DFT results

1. YF3(101)/MgTe(10-10) heterointerface: r²SCAN+rVV10 with HSE06 band edges valence offset (film less substrate) -6.20 eV, conduction offset (film less substrate) 1.01 eV
2. NaCl(100)/Sr3Ti2O7(001) heterointerface: r²SCAN+rVV10 with HSE06 band edges valence offset (film less substrate) -1.52 eV, conduction offset (film less substrate) 1.71 eV
3. BaS(100)/CsICl2(12-32) heterointerface: r²SCAN+rVV10 with HSE06 band edges valence offset (film less substrate) 1.92 eV, conduction offset (film less substrate) 1.78 eV
4. ZnSb2O6(100)/SnO2(100) heterointerface: r²SCAN+rVV10 with HSE06 band edges valence offset (film less substrate) -0.0862 eV, conduction offset (film less substrate) -0.127 eV
5. Na2Se(110)/Ca3SnO(110) heterointerface, lattice match 2: r²SCAN+rVV10 with HSE06 band edges valence offset (film less substrate) -3.18 eV, conduction offset (film less substrate) -0.470 eV
6. TiO2(112) [I41/amd]/AlP(100) heterointerface: r²SCAN+rVV10 with HSE06 band edges valence offset (film less substrate) -2.45 eV, conduction offset (film less substrate) -1.12 eV
7. CdBr2(0001) [4H polytype]/PtS2(0001) heterointerface, lattice match 2: r²SCAN+rVV10 with HSE06 band edges valence offset (film less substrate) -2.00 eV, conduction offset (film less substrate) 0.690 eV
8. I41/a CaWO4(112) on P21/c LaVO4(001): r²SCAN+rVV10 with HSE06 band edges valence offset (film less substrate) 0.181 eV, conduction offset (film less substrate) 0.643 eV
9. BaF2(110)/MgB7(001) heterointerface, lattice match 3: r²SCAN+rVV10 with HSE06 band edges valence offset (film less substrate) -5.16 eV, conduction offset (film less substrate) 1.52 eV
10. SrSnO3(010)/tetragonal BaTiO3(100) heterointerface: r²SCAN+rVV10 with HSE06 band edges valence offset (film less substrate) -0.487 eV, conduction offset (film less substrate) -0.198 eV
11. LiF(100)/rhombohedral MoS2(0001) heterointerface: r²SCAN+rVV10 with HSE06 band edges valence offset (film less substrate) -3.64 eV, conduction offset (film less substrate) 6.80 eV
12. MgS(100)/Ca2GeO4(100) heterointerface: r²SCAN+rVV10 with HSE06 band edges valence offset (film less substrate) 1.79 eV, conduction offset (film less substrate) 0.168 eV
13. KMgF3(100)/SrWO4(001) heterointerface: r²SCAN+rVV10 with HSE06 band edges valence offset (film less substrate) -0.587 eV, conduction offset (film less substrate) 3.26 eV
14. BeF2(10-10)/trigonal SiO2(01-11) heterointerface: r²SCAN+rVV10 with HSE06 band edges valence offset (film less substrate) -2.54 eV, conduction offset (film less substrate) 0.664 eV
15. InGa3N4(010) [wurtzite (11-20)]/Si(110) heterointerface, lattice match 2: r²SCAN+rVV10 with HSE06 band edges valence offset (film less substrate) -1.62 eV, conduction offset (film less substrate) -0.544 eV
16. MgCl2(0001)/NiCl2(0001) heterointerface: r²SCAN+rVV10 with HSE06 band edges valence offset (film less substrate) -0.710 eV, conduction offset (film less substrate) 2.06 eV
17. MgF2(100)/trigonal SiO2(10-11) heterointerface, lattice match 3: r²SCAN+rVV10 with HSE06 band edges valence offset (film less substrate) -1.29 eV, conduction offset (film less substrate) 0.477 eV
18. R-3c Al2O3(0001) on R-3c Cr2O3(0001): r²SCAN+rVV10 with HSE06 band edges valence offset (film less substrate) -1.59 eV, conduction offset (film less substrate) 2.06 eV
19. LiBr(100)/BaTe(100) heterointerface: r²SCAN+rVV10 with HSE06 band edges valence offset (film less substrate) -1.92 eV, conduction offset (film less substrate) 2.17 eV
20. BeO(11-20)/ZnTe(110) heterointerface: r²SCAN+rVV10 with HSE06 band edges valence offset (film less substrate) -3.22 eV, conduction offset (film less substrate) 4.34 eV
21. PbI2(0001) [4H polytype]/CuInS2(110) heterointerface: r²SCAN+rVV10 with HSE06 band edges valence offset (film less substrate) -1.12 eV, conduction offset (film less substrate) -0.105 eV
22. Pnma TlAgTe(001) on I4/mmm Sr4As2O(101): r²SCAN+rVV10 with HSE06 band edges valence offset (film less substrate) -0.200 eV, conduction offset (film less substrate) -1.07 eV
23. PbI2(0001) [4H polytype]/CuBSe2(103) heterointerface: r²SCAN+rVV10 with HSE06 band edges valence offset (film less substrate) -1.37 eV, conduction offset (film less substrate) -1.52 eV
24. Fm-3m CaF2(110) on P41212 MgAs4(100): r²SCAN+rVV10 with HSE06 band edges valence offset (film less substrate) -4.80 eV, conduction offset (film less substrate) 3.29 eV